First-principles data

According to HSE06, a tantalum-for-titanium substitution in Ti2CrGe2 (P4/mbm) (1 in 12) has a substitution energy of 0.57 eV.
At the r2SCAN level, a nitrogen-for-phosphorus substitution (site 5 of 6) in Nb3TaAsP3 (Cm) (1 in 12) shows a substitution energy of 1.49 eV.
At the r2SCAN+rVV10+SOC level, a lead-for-aluminum substitution in AlIn3PAs3 (Pm) (1 in 4) (remark: doubtful: it includes the strain energy of another functional's geometry) shows a substitution energy of 1.85 eV.
According to mBEEF, a palladium-for-copper substitution (site 1 of 2) in Cu3PS4 (Pmn21) (1 in 12) (remark: doubtful: it includes the strain energy of another functional's geometry) has a substitution energy of 0.80 eV.